GeMoSi [P-62m], at 3 GPa by BLYP → average DOS within approximately ±0.2 eV of the Fermi level 0.625 states/eV per atom
Ge2Si2Ti3V [Pm], -2.4% biaxial strain in the (010) plane by LAK → average DOS within approximately ±0.2 eV of the Fermi level 0.460 states/eV per atom
CCe [Fm-3m], on the lattice of CeN by PBEsol → average DOS within approximately ±0.2 eV of the Fermi level 0.928 states/eV per atom
MnP-type PtGe [Pnma], +1.5% biaxial strain in the (001) plane by rSCAN → average DOS within approximately ±0.2 eV of the Fermi level 0.226 states/eV per atom
SiZr2 [I4/mcm], +4.5% biaxial strain in the (001) plane by PBEsol → average DOS within approximately ±0.2 eV of the Fermi level 0.462 states/eV per atom, strain-induced change in total energy 59.16 meV atom⁻¹, half-trace of the in-plane stress tensor (compression negative) 10.75 GPa
tetra-auricupride (AuCu), -2% biaxial strain in the (001) plane by r²SCAN+D4 → average DOS within approximately ±0.2 eV of the Fermi level 0.295 states/eV per atom, mean Fermi speed 11.38 10⁵ m/s
AgGaOS [Pmm2], -2.4% biaxial strain in the (010) plane by PW91 → average DOS within approximately ±0.2 eV of the Fermi level 0.135 states/eV per atom, strain-induced change in total energy 9.572 meV atom⁻¹, half-trace of the in-plane stress tensor (compression negative) -3.596 GPa
hcp Fe [P63/mmc], +3.38% shear strain between [1-100] and [11-20] by PBE → average DOS within approximately ±0.2 eV of the Fermi level 1.139 states/eV per atom, mean Fermi speed 3.899 10⁵ m/s, strain-induced change in total energy 6.714 meV atom⁻¹, shearing stress (τ) 6.151 GPa
As4Li4NiPd [C2/m], +1% biaxial strain in the (001) plane, other dimensions held by PBE → average DOS within approximately ±0.2 eV of the Fermi level 0.195 states/eV per atom
Ge3C [P3m1], +2.25% shear strain between [11-20] and [1-100] by rev-vdW-DF2 → average DOS within approximately ±0.2 eV of the Fermi level 0.120 states/eV per atom, strain-induced change in total energy 1.420 meV atom⁻¹, shearing stress (τ) 1.120 GPa
NNb2Si [P4/mmm] by PBE → average DOS within approximately ±0.2 eV of the Fermi level 0.617 states/eV per atom, mean Fermi speed 5.453 10⁵ m/s, Hill shear modulus 94.53 GPa, Young's modulus (Voigt–Reuss–Hill average) 243.8 GPa, elastic tensor component C11 313.2 GPa, elastic tensor component C12 187.7 GPa
VPtNi [Imm2], +1% uniaxial strain along [100] by SCAN → average DOS within approximately ±0.2 eV of the Fermi level 0.741 states/eV per atom, mean Fermi speed 3.684 10⁵ m/s